* the (43-73) twin boundary in hcp Ru: r²SCAN (remark: a lower structure may exist; may depend on the cell's size) largest interstitial void radius, measured to the nearest nucleus 2.16 Å
* fcc Ag Σ3 (11-1)/(-1-15) [1-10] asymmetric tilt grain boundary: r²SCAN (remark: a lower structure may exist; may depend on the cell's size; the boundary is a wide layer) largest interstitial void radius, measured to the nearest nucleus 2.17 Å
* the Σ13 (320)[001] symmetric tilt grain boundary in rock-salt ZrN: r²SCAN largest interstitial void radius, measured to the nearest nucleus 2.28 Å
* Ru-rich anti-phase boundary on the (1 0 0) plane with translation vector 1/2[1 -1 1] in RuAl (CsCl structure): r²SCAN largest interstitial void radius (void center to nearest nucleus) 1.71 Å
* asymmetric 33.6° grain boundary (-2 -13 5)/(-3 -3 2) (Σ33) in CsCl-type IrAl: r²SCAN (remark: a lower structure may exist) largest interstitial void radius (void center to nearest nucleus) 2.18 Å
* WC-type WC (31-42) twin boundary: r²SCAN largest interstitial void radius, measured to the nearest nucleus 1.97 Å
* the (11-21) twin boundary in WC-type TaN: r²SCAN largest interstitial void radius, measured to the nearest nucleus 1.85 Å
* the Σ13 (31-40)[0001] symmetric tilt grain boundary in hcp Zr: r²SCAN (remark: r2SCAN puts another bulk phase lower; may depend on the cell's size; the boundary is a wide layer) largest interstitial void radius, measured to the nearest nucleus 2.26 Å
* (21-31)-twin boundary in A3-structured Hf: r²SCAN (remark: may depend on the cell's size; the boundary is a wide layer) largest interstitial void radius, measured to the nearest nucleus 2.25 Å
* the Σ13 (510)[001] symmetric tilt grain boundary in diamond-cubic Ge: r²SCAN (remark: may depend on the cell's size) largest interstitial void radius, measured to the nearest nucleus 2.89 Å
* Σ5 (001) twist grain boundary in bcc Fe: r²SCAN (remark: r2SCAN probably overstates its magnetism) largest interstitial void radius, measured to the nearest nucleus 1.84 Å
* Σ5 (001) twist grain boundary in fcc Au: r²SCAN largest interstitial void radius, measured to the nearest nucleus 2.16 Å
* Σ = 17 [001](410) symmetrical tilt boundary in NaCl-type TiN: r²SCAN largest interstitial void radius, measured to the nearest nucleus 2.78 Å
* asymmetric 52.2° grain boundary (3 -4 0)/(2 -11 10) (Σ75) in CsCl-type NiAl: r²SCAN (remark: may depend on the cell's size) largest interstitial void radius (void center to nearest nucleus) 2.07 Å
* Σ31 (651)[-111] symmetric tilt grain boundary in bcc Nb: r²SCAN (remark: may depend on the cell's size) largest interstitial void radius, measured to the nearest nucleus 2.03 Å
* Σ9 (7 7 10)/(-1 -1 14)[1-10] asymmetric tilt grain boundary in bcc W: r²SCAN largest interstitial void radius, measured to the nearest nucleus 2.26 Å
* fcc Ir Σ3 (11 11 -1)/(115) [1-10] asymmetric tilt grain boundary: r²SCAN largest interstitial void radius, measured to the nearest nucleus 2.15 Å
* Σ19 (331)[1-10] symmetric tilt grain boundary in rock-salt TiC: r²SCAN largest interstitial void radius, measured to the nearest nucleus 2.10 Å
* [1-210] symmetric tilt grain boundary with (10-14) boundary plane in hcp Re: r²SCAN largest interstitial void radius, measured to the nearest nucleus 2.10 Å
* fcc Rh Σ3 (7 7 -11)/(-5 -5 13) [1-10] asymmetric tilt grain boundary: r²SCAN largest interstitial void radius, measured to the nearest nucleus 2.05 Å
* symmetric Σ33 (714) [11-2] tilt boundary in bcc tantalum: r²SCAN (remark: may depend on the cell's size) largest interstitial void radius, measured to the nearest nucleus 2.03 Å
* 88° (9 2 -1)/(-4 3 -19) asymmetric grain boundary in C11b MoSi2: r²SCAN largest interstitial void radius (void center to nearest nucleus) 2.30 Å
* Σ53 (720)[001] symmetric tilt grain boundary in fcc Cu: r²SCAN largest interstitial void radius, measured to the nearest nucleus 2.04 Å
* the Σ83 (735)[11-2] symmetric tilt grain boundary in fcc Al: r²SCAN largest interstitial void radius, measured to the nearest nucleus 2.26 Å